Simulation summary

HSE06 on r²SCAN+rVV10 geometries gives a 4-layer stack of MoS2 in AbA BcB CaC AcA stacking (sites lettered from the bottom, anions in capitals) (remark: not checked against measurements) a fraction of the CBM probability density in layer 1 from the bottom of 100 %, a fraction of the CBM probability density in layer 2 from the bottom of 0.00 %, a fraction of the CBM probability density in layer 3 from the bottom of 0.00 % and a fraction of the CBM probability density in layer 4 from the bottom of 0.00 %.